We ran SOGGA on a (0001)-oriented surface of Pt2AuTe3 in P-3m1 (10.2 Å film) and found that its WF is 4.83 eV.
When a (110)-oriented surface of Ba4PtAg2 in C2/m (9.0 Å film) is calculated with GGA-PBEsol, the WF is 2.41 eV.
When a (110)-oriented surface of PtGaGe in F-43m (10.5 Å film) is calculated with HSE12s+SOC, the WF is 4.83 eV.
We ran vdW-DF3-opt2 on a (010)-oriented surface of Sc2HfPd3Ge3 in Amm2 (5.8 Å film) and found that its WF is 3.83 eV.
We ran WC on a (110)-oriented surface of Mg3HfPd4 in P4/mmm (9.2 Å film) and found that its WF is 3.78 eV.
We ran r²SCAN on a (100)-oriented surface of FeCoGa in I4mm (7.1 Å film) and found that its WF is 3.86 eV.
When a (010)-oriented surface of TiNi2CuAl2 in Amm2 (6.3 Å film) is calculated with DFT-LDA, the WF is 4.63 eV.
We ran r²SCAN on a (11-20)-oriented surface of LaNi2In in P63/mmc (11.0 Å film) and found that its WF is 3.46 eV.
We ran r²SCAN on a (010)-oriented surface of UCoGe in Pnma (8.7 Å film) (remark: doubtful) and found that its WF is 3.90 eV.
We ran r²SCAN on the (101) surface of CoNi5 in P4/mmm (9.5 Å film) and found that its WF is 4.42 eV.
We ran HSE03 on a (110)-oriented surface of BaMg3Ga2 in C2/m (8.8 Å film) and found that its WF is 3.01 eV.
When a (110)-oriented surface of Sr2PdCuAs4 in Amm2 (7.9 Å film) is calculated with vdW-DF-cx, the WF is 3.54 eV.
When neutral antisite Te on the Si sublattice (Te_Si) (4-fold site) in a sheet of Si2Te3 (30-atom cell) is calculated with HSE (remark: doubtful), the WF is 4.54 eV.
When a (110)-oriented surface of TiTa2Ru4Al in P4/mmm (4.4 Å film) is calculated with HSE, the WF is 4.58 eV.
We ran GGA-PBEsol on a (11-20)-oriented surface of Ti2PdN in R-3m (5.9 Å film) and found that its WF is 3.51 eV.
We ran BEEF-vdW on a (010)-oriented surface of Ru2Si in Pnma (4.0 Å film) and found that its WF is 4.93 eV.
We ran r²SCAN on a (100)-oriented surface of Ca2Cu2Ga in Immm (4.2 Å film) and found that its WF is 2.86 eV.
We ran HISS on a two-dimensional crystal of GdTe3 and found that its WF is 5.08 eV.
When neutral antisite Ta on the W sublattice (Ta_W) (site 1 of 2) in a sheet of Ta2W2MoS10 (30-atom cell) is calculated with r²SCAN, the WF is 5.88 eV.
We ran HSEsol on a (100)-oriented surface of RhNi in I41/amd (5.4 Å film) (remark: doubtful) and found that its WF is 4.67 eV.
When a (110)-oriented surface of Ti4Ru5Sn in P4/mmm (8.7 Å film) is calculated with r2SCAN+D3(BJ)-ATM, the WF is 4.52 eV.
We ran r²SCAN on a (101)-oriented surface of Ag3Te2 in P-421m (8.3 Å film) (remark: doubtful: this method may have relaxed the cell to another structure than the given one) and found that its WF is 5.44 eV.
When a (110)-oriented surface of WRu2Si in P4/mmm (6.0 Å film) is calculated with HSE, the WF is 4.80 eV.
When the (10-10) surface of ScNiAl in P-62m (5.9 Å film) is calculated with r²SCAN, the WF is 3.29 eV.